First-principles data

MoVZr2 (space group R-3m, rhombohedral) was studied in DFT-PBEsol, where its formation energy equals 0.1 eV per atom.